Cr2TeO6, (001) film, around 9 Å in thickness by HSE06 hybrid DFT -> ionization energy 8.11 eV
CdSnO2 (110) surface [No. 11], thickness t = 8.3 Å by HSE06 hybrid DFT -> ionization energy 5.16 eV
CdTe [P42/mnm], (100) surface, 11.9 Å film by r2SCAN meta-GGA -> ionization energy 5.64 eV; vs measured: CdTe (F-43m): ionisation energy 5.78 eV
Zr2NiS4 (010) surface [No. 8], thickness t = 7.3 Å by DFT-LDA -> ionization energy 4.76 eV
PbMnBr4 [No. 10], sheet, number of layers: 2 by r2SCAN+D3(BJ) -> ionization energy 6.76 eV
B-tantalum pentoxide (001) surface [No. 15], thickness t = 10.7 Å by r2SCAN-L -> ionization energy 8.36 eV
ullmannite-type IrBiSe (001) surface, thickness t = 6.3 Å by r2SCAN meta-GGA -> ionization energy 4.73 eV
SiAsS [P-1], sheet, 4 layers by HLE17 (remark: doubtful: the cell may not be fully relaxed) -> ionization energy 6.66 eV
HfTeSe4 [No. 12], sheet, number of layers: 2 by HSE03+SOC -> ionization energy 5.69 eV
ordered Mg0.75Zn0.25O (010) surface [No. 8], thickness t = 6.6 Å by r2SCAN+D3(BJ) -> ionization energy 5.72 eV
Zr3SSe5 [No. 157], sheet, 1L by r2SCAN+rVV10 -> ionization energy 6.08 eV
V2TiO5 (001) surface [No. 63], thickness t = 14.6 Å by HSE06 hybrid DFT -> ionization energy 4.84 eV
Cd2HgSSe2 (010) surface [No. 36], thickness t = 7.4 Å by HSE06 hybrid DFT -> ionization energy 6.20 eV
scandium thiophosphate [No. 2], sheet, 1L by HISS -> ionization energy 7.63 eV
Bi2SSeI2 [No. 6], sheet, 1L by HSE06+D3 (remark: doubtful) -> ionization energy 6.60 eV
BeHg3Te4 (100) surface [No. 121], thickness t = 6.3 Å by GGA-PBEsol -> ionization energy 5.29 eV
MgHg2ZnS4 (11-20) surface [No. 160], thickness t = 6.0 Å by HISS -> ionization energy 6.76 eV
MgZn2N2 (10-11) surface [No. 164], thickness t = 7.7 Å by r2SCAN+D3(BJ) -> ionization energy 4.04 eV
Pb2CdSn2S5 (11-20) surface [No. 166], thickness t = 8.1 Å by HSE06 hybrid DFT -> ionization energy 4.97 eV
MgCd3Se3Te (11-20) surface [No. 156], thickness t = 8.7 Å by r2SCAN meta-GGA -> ionization energy 5.92 eV
YInI6 [No. 5], sheet, number of layers: 2 by HSE06+D3 -> ionization energy 7.15 eV
Yb2OS2 (010) surface [No. 14], thickness t = 13.4 Å by r2SCAN meta-GGA (remark: 4f levels left out) -> ionization energy 6.04 eV
SrHN [Cmcm], (100) surface, 12.9 Å film by r2SCAN meta-GGA -> ionization energy 2.28 eV
Cs2PtHgBr6 [I4/mmm], (100) surface, 11.7 Å film by HSE12 -> ionization energy 6.66 eV
LaYO4 (010) surface [No. 8], thickness t = 5.9 Å by r2SCAN+D3(BJ) -> ionization energy 3.89 eV
HBiSe2O6, sheet by optB86b-vdW (remark: doubtful) -> ionization energy 6.34 eV
ordered Ba0.2Ca0.8Te (100) surface [No. 12], thickness t = 13.1 Å by HSE06 hybrid DFT -> ionization energy 5.42 eV
PbClI (100) surface [No. 129], thickness t = 11.8 Å by GGA-PBEsol -> ionization energy 6.78 eV
Pb3S2Se (001) surface [No. 71], thickness t = 12.7 Å by GGA-PBEsol -> ionization energy 4.47 eV
InSe2 [C2/m], sheet, 1 layer by HLE16 -> ionization energy 7.20 eV
TlGeF2Br [No. 11], sheet, number of layers: 2 by TM -> ionization energy 5.85 eV
CaMg2P2O8 (10-11) surface [No. 147], thickness t = 7.7 Å by AM05 -> ionization energy 6.25 eV